DFT (r2SCAN) gives Ni$_2$Mg$_2$Sc$_3$ [Cmmm] an average volume per atom of 19.4 Å³/atom. DFT (r2SCAN) predicts that BaScIrO6 [P312] has a G of 30.3 GPa, a modulus of elasticity of 81.2 GPa, a ν of 0.34, a ρ of 5.56 g/cm³, a bulk modulus B of 78.8 GPa and a universal anisotropy index A^U of 1.3. r²SCAN+U gives U$_2$BaCs$_2$O$_7$ [I4/mmm] an average volume per atom of 19.2 Å³/atom. DFT (r2SCAN) predicts that Al$_3$Au$_4$CuCa$_2$ [P$\bar{4}$m2] has a Ca 3d partial density of states at the Fermi level per eV per Ca atom of 0.44, a Cu 3d partial density of states at the Fermi level per eV per Cu atom of 0.11, an Au 5d partial density of states at the Fermi level per eV per Au atom of 0.096 and an Al 3p partial density of states at the Fermi level per eV per Al atom of 0.66. r²SCAN+U+rVV10 gives NiMn(OH)2Cl2 [P3m1] a net spin moment of 0.25 μB per atom. DFT (r2SCAN) gives SnCdP$_{14}$ [Pnma] a second-order elastic constant C$_{11}$ of 26.9 GPa, a second-order elastic constant C$_{12}$ of 7.6 GPa, a second-order elastic constant C$_{13}$ of 8.0 GPa, a second-order elastic constant C$_{22}$ of 172 GPa, a second-order elastic constant C$_{23}$ of 16.6 GPa and a second-order elastic constant C$_{33}$ of 34.5 GPa. DFT (r2SCAN) gives Al$_3$Y$_2$ [Fdd2] a site-resolved magnetic moment (Y) of 0.03 μ_B. r²SCAN+rVV10 gives BiTl$_3$Te [P2$_1$/m] a plasma energy ħω_p of 0.86 eV, a root-mean-square Fermi velocity of 4.00 ×10⁵ m/s, a figure of merit ρ$_{0λ}$ of 289 ×10⁻¹⁶ Ω m², a ħω_p,min of 0.73 eV, a largest principal plasma frequency of 1.01 eV and a product of resistivity and electron mean free path along the most favourable axis of 216 ×10⁻¹⁶ Ω m².